Calculated properties

hybrid DFT (HSE06) run on BiAl2S4 (P4/nnc, No. 126) finished: minimum vertical separation between the two lowest conduction bands near the CBM (HSE06, up to 5 eV) = 0.00 eV
DFT (r2SCAN) run on Rb2PdO2 (Immm, No. 71) finished: B0 = 60 GPa